Computed values

With rev-vdW-DF2, we obtain for Ru2Si (P63/mmc) (at 16 GPa) a density of states N(E) averaged over approximately E_F ± 0.2 eV of 1.263 states/eV per atom.
Calculations on BiFeO3 (R3c) with TPSS (remark: not the ground state) yield a density of states N(E) averaged over approximately E_F ± 0.2 eV of 0.555 states/eV per atom, a degree of spin polarisation around E_F of -60.18 % and a largest single-site spin moment (m_max) of 2.880 Bohr magnetons. Experimentally, it has an ordered moment of 3.75 μB (R3c, for Fe).
Calculations on ZrHfSe2Te2 (Pm) (-1% uniaxial strain parallel to [010]) with PBE+D3(BJ) yield a density of states N(E) averaged over approximately E_F ± 0.2 eV of 0.221 states/eV per atom, a strain energy of 0.720 meV atom⁻¹ and a uniaxial tensile stress (negative in compression) of -0.762 GPa.
With PW91, we obtain for BiNiAgBr (R3m) (4.5 GPa) a density of states N(E) averaged over approximately E_F ± 0.2 eV of 0.574 states/eV per atom and a Fermi velocity averaged over the Fermi surface of 3.888 10⁵ m/s.